When La4GaC (Cmc21) is calculated with r2SCAN, the Vzz at the Ga nucleus is 4.01 ×10²¹ V/m², the Ga quadrupolar asymmetry parameter ηQ is 0.59, the size of the Ga NMR quadrupolar coupling CQ is 16.6 MHz, the Ga NQR frequency ν_NQR (highest line) is 8.75 MHz, the Vzz at the C nucleus is -0.37 ×10²¹ V/m² and the C quadrupolar asymmetry parameter ηQ is 0.62.

When Zn₅RhZr₆ (Immm, no. 71) is calculated with r2SCAN, the Vzz at the Rh nucleus is -0.64 ×10²¹ V/m² and the Rh quadrupolar asymmetry parameter ηQ is 0.96.

We ran r2SCAN on Tl₂NiC₄N₄ (P2₁/c, no. 14) and found that its Vzz at the Tl nucleus is -2.30 ×10²¹ V/m², its Tl quadrupolar asymmetry parameter ηQ is 0.59, its Vzz at the Ni nucleus is -2.70 ×10²¹ V/m², its Ni quadrupolar asymmetry parameter ηQ is 0.14, its size of the Ni NMR quadrupolar coupling CQ is 10.6 MHz and its Ni NQR frequency ν_NQR (highest line) is 5.31 MHz.

When AlFe₅Sc₂B₂ (P4/mbm, no. 127) is calculated with r2SCAN, the Vzz at the Sc nucleus is 1.09 ×10²¹ V/m², the Sc quadrupolar asymmetry parameter ηQ is 0.92, the size of the Sc NMR quadrupolar coupling CQ is 5.81 MHz, the Sc NQR frequency ν_NQR (highest line) is 1.13 MHz, the Vzz at the Al nucleus is 0.94 ×10²¹ V/m² and the Al quadrupolar asymmetry parameter ηQ is 0.00.

We ran r2SCAN on ScCu3Zn2 (P63/mmc) and found that its Vzz at the Sc nucleus is -1.40 ×10²¹ V/m², its Sc quadrupolar asymmetry parameter ηQ is 0.00, its size of the Sc NMR quadrupolar coupling CQ is 7.47 MHz, its Sc NQR frequency ν_NQR (highest line) is 1.60 MHz, its Vzz at the Zn nucleus is 3.83 ×10²¹ V/m² and its Zn quadrupolar asymmetry parameter ηQ is 0.00.

We ran r2SCAN on TiNiRuZn (Pmmm) and found that its Vzz at the Zn nucleus is -3.00 ×10²¹ V/m², its Zn quadrupolar asymmetry parameter ηQ is 0.57, its size of the Zn NMR quadrupolar coupling CQ is 8.86 MHz and its Zn NQR frequency ν_NQR (highest line) is 2.52 MHz.

When CrBe₂KF₈ (R-3, no. 148) is calculated with r²SCAN+U, the Vzz at the K nucleus is 2.89 ×10²¹ V/m², the K quadrupolar asymmetry parameter ηQ is 0.00, the size of the K NMR quadrupolar coupling CQ is 4.21 MHz, the K NQR frequency ν_NQR (highest line) is 2.10 MHz, the Vzz at the Be nucleus is -0.44 ×10²¹ V/m² and the Be quadrupolar asymmetry parameter ηQ is 0.00.

We ran r²SCAN+rVV10 on SnPb₂SrBr₈ (P2/m, no. 10) and found that its Vzz at the Sr nucleus is 1.70 ×10²¹ V/m², its Sr quadrupolar asymmetry parameter ηQ is 0.91, its size of the Sr NMR quadrupolar coupling CQ is 12.5 MHz, its Sr NQR frequency ν_NQR (highest line) is 1.94 MHz, its Vzz at the Pb nucleus is -4.60 ×10²¹ V/m² and its Pb quadrupolar asymmetry parameter ηQ is 0.70.